[PBEsol] O4 Os1 Rb3 (I4/mmm): magnetic moment per atom = 0.1 μB per atom
[HSE06] Ge2 Mn1 Se4 (C2/m), UUD spin structure: magnetic moment per atom = 0.2 μB per atom
[PBEsol] Cr1 In1 Pd6 (P4/mmm): magnetic moment per atom = 0.0 μB per atom
[OFR2] Co5 Ni3 Pd2 (Amm2): magnetic moment per atom = 1.1 μB per atom
[HSE06] Ca1 Cu3 O4 (Cmmm) (remark: doubtful): magnetic moment per atom = 0.1 μB per atom
[PBEsol] Ni3 Ru5 (Im-3m): magnetic moment per atom = 0.1 μB per atom
[HSE06] B12 Pu1 (Fm-3m): magnetic moment per atom = 0.4 μB per atom
[PBEsol] Cr1 Rb1 Se2 (C2/c): magnetic moment per atom = 0.0 μB per atom